Calculated properties

MgCdZn3Se5 (R3m)
functional: PBEsol
remark: doubtful
mean electronic relative permittivity: 6.924
mean lattice thermal conductivity at 300 K: 5.503 W/(m K)
lattice thermal conductivity across the c axis at 300 K: 6.678 W/(m K)
lattice thermal conductivity along the c axis at 300 K: 3.154 W/(m K)
mean lattice thermal conductivity at 300 K with a single isotope of each element: 5.695 W/(m K)
long-wavelength refractive index (mean over directions): 2.631

TaRh₂ (Cmcm), (010) in-plane biaxial strain of -3.6%
functional: SevenNet-l3i5 (machine-learned potential)
volume: 15.0 Å³/atom

Zr2AuZn (P4/mmm)
functional: r2SCAN
remark: without LO-TO splitting
highest zone-center phonon frequency: 182 cm-1

Mg₂MoO₅ (Cmcm)
functional: r2SCAN
remark: without LO-TO splitting
highest zone-center phonon frequency: 860 cm-1

GeSn (Pmma)
functional: HSE06
density of states within about 0.2 eV of the Fermi level: 0.034 states/eV per atom

PdAuZn (Cm), -2.25% biaxial strain in the (001) plane, other dimensions held
functional: HSEsol
density of states within about 0.2 eV of the Fermi level: 0.180 states/eV per atom
energy relative to the unstrained cell: 18.95 meV/atom
mean in-plane stress, positive in tension: -9.597 GPa

Mn₂AlPb (I4mm), at the lattice parameters of Mn₂AlGe
functional: PBEsol
remark: without LO-TO splitting
highest zone-center phonon frequency: 483 cm-1

Zn₂SnSiAs₄ (I4̄2m), (001) in-plane biaxial strain of +1.6%
functional: HSE06
lowest optical phonon at the zone centre (negative if imaginary): 72.80 cm⁻¹

Zn3SeTeS (Cc)
functional: SevenNet-0+D3(BJ) (machine-learned potential)
transverse speed of sound in a polycrystal: 1.791 km/s
elastic Debye temperature: 210.6 K

SrCaO₂ (I4₁/amd), +1.5% strain applied along the [110] axis
functional: r2SCAN+D3(BJ)-ATM
lowest optical phonon at the zone centre (negative if imaginary): 139.3 cm⁻¹
mean electronic relative permittivity: 3.527
long-wavelength refractive index (mean over directions): 1.878

MoCu₄ (R3̄m)
functional: r2SCAN
density of states within about 0.2 eV of the Fermi level: 0.474 states/eV per atom

Cs₂TiF₄Cl₂ (C2/m), 3 GPa
functional: BEEF-vdW
lowest optical phonon at the zone centre (negative if imaginary): 46.56 cm⁻¹

FrAu2CuSe2 (C2/m)
functional: r2SCAN+D3(BJ)-ATM+SOC
volume: 30.9 Å³/atom

La2Ag2SbP (P-6m2)
functional: PBEsol
calculated band gap: 0.00 eV

LiHg₂BSe₄ (I4̄), (001) in-plane biaxial strain of -3%
functional: r2SCAN
lowest optical phonon at the zone centre (negative if imaginary): 27.29 cm⁻¹

Hf₄GeSn₃ (P4̄3m), at the lattice parameters of Pb₄GeSn₃
functional: PBEsol
lowest optical phonon at the zone centre (negative if imaginary): 31.03 cm⁻¹